{"formula": "schiavinatoite (NbBO4)", "xc": "AFQMC on cohesion (with the RPA's size correction)", "cohesive energy by AFQMC [eV per atom]": 6.82, "share of the cohesive energy that comes from correlation [%]": 37}
{"formula": "low quartz (silica)", "case": "(01-11) facet", "xc": "r²SCAN+rVV10", "ionization potential [eV]": 8.3, "measured": "SiO2 (amorphous): ionisation energy = 9.4 eV"}
{"formula": "hexagonal yttrium hydroxide", "xc": "r²SCAN+rVV10", "formation energy [eV/atom]": -2.2, "measured": "formation enthalpy = -337.6 kcal/mol (298 K)"}
{"formula": "Pd2B", "sg": "Pnnm", "xc": "r²SCAN", "formation energy [eV/atom]": -0.3}
{"formula": "AgAl3As2Te2", "sg": "P-4m2", "xc": "r²SCAN+rVV10", "volume [Å³/atom]": 26}
{"formula": "CaV2O10P2", "sg": "Fdd2", "xc": "r²SCAN+U", "formation energy [eV/atom]": -2.7}
{"formula": "Au3CaSi", "sg": "P4/nmm", "xc": "r²SCAN", "shear modulus [GPa]": 23, "Young's modulus [GPa]": 65}
{"formula": "zinc-blende ZnS", "xc": "HSEsol", "formation energy [eV/atom]": -1.0, "measured": "formation enthalpy = -205.98 kJ/mol (298 K, more stable of two crystalline forms)"}